Ti$_{2}$NbAlB$_{8}$ (P6/mmm) was studied in DFT-r2SCAN, where its absorptive part of the interband relative permittivity at 3 eV equals 13 and its absorptive part of the interband relative permittivity at 5 eV equals 9.5. Within DFT-r2SCAN, TiMnGe (P$\bar{6}$2m) is found to have a width of the hyperbolic frequency range of 0.00 eV and an average interband dielectric loss factor ε″ over the 800–2500 nm band of 28.